According to MACE-MPA-0+D3(BJ) (machine-learned potential), MgCdZn2S4 in I-42m has a c44 of 32.03 GPa, a highest zone-center phonon frequency of the computed cell of 363.2 cm⁻¹, a Hill-averaged Poisson ratio of 0.354, an aggregate compressional wave velocity VP of 5.089 km/s, a polycrystalline transverse sound velocity of 2.416 km/s and an elastic-constant Debye temperature TD of 291.0 K. According to PET-OMat-S (machine-learned potential), In1 Li1 Sb1 in P-3m1 has a c44 of 14.78 GPa, a Hill-averaged Poisson ratio of 0.269, an aggregate compressional wave velocity VP of 3.312 km/s, a polycrystalline transverse sound velocity of 1.862 km/s and an elastic-constant Debye temperature TD of 201.4 K. According to DFT (r2SCAN), L12 PtCu3 has a c44 of 92.04 GPa, a Hill-averaged Poisson ratio of 0.352, an aggregate compressional wave velocity VP of 4.639 km/s, a polycrystalline transverse sound velocity of 2.218 km/s and an elastic-constant Debye temperature TD of 319.7 K. According to PET-OMat-S+D3(BJ) (machine-learned potential), Hg1 Mg2 Te8 Zn5 in P3m1 has a c44 of 13.52 GPa, a Hill-averaged Poisson ratio of 0.332, an aggregate compressional wave velocity VP of 3.445 km/s, a polycrystalline transverse sound velocity of 1.728 km/s and an elastic-constant Debye temperature TD of 185.3 K. At the PET-MAD-S 1.6 (machine-learned potential) level, Hf2 N4 V1 Zr1 in P-6m2 shows a c44 of 148.0 GPa, a Hill-averaged Poisson ratio of 0.221, an aggregate compressional wave velocity VP of 6.788 km/s, a polycrystalline transverse sound velocity of 4.062 km/s and an elastic-constant Debye temperature TD of 604.0 K. At the PET-OMAD-S (machine-learned potential) level, Pb3 S1 Se2 in P-3m1 shows a c44 of 43.34 GPa, a Hill-averaged Poisson ratio of 0.295, an aggregate compressional wave velocity VP of 3.131 km/s, a polycrystalline transverse sound velocity of 1.687 km/s and an elastic-constant Debye temperature TD of 185.8 K. According to PET-OMat-S (machine-learned potential), Ti3Zn2Ga in P-3m1 (remark: doubtful: the cell is unstable against strain in DFT) has a c44 of 33.02 GPa, a Hill-averaged Poisson ratio of 0.370, an aggregate compressional wave velocity VP of 5.056 km/s, a polycrystalline transverse sound velocity of 2.295 km/s and an elastic-constant Debye temperature TD of 308.1 K. According to SevenNet-l3i5 (machine-learned potential), Ag2 Au2 Sb1 Sn1 in I4mm has a c44 of 13.37 GPa, a Hill-averaged Poisson ratio of 0.419, an aggregate compressional wave velocity VP of 3.154 km/s, a polycrystalline transverse sound velocity of 1.178 km/s and an elastic-constant Debye temperature TD of 143.7 K.